crystal & symmetry & theory & lowest optical phonon at the zone centre (negative if imaginary) [cm⁻¹] \\
\hline
trigonal ordered Hf0.5Zr0.5Mo2N3 & P3m1 & PET-OMat-S (machine-learned potential) & 81.55 \\
lonsdaleite (carbon) & - & SevenNet-l3i5 (machine-learned potential) & 508.7 \\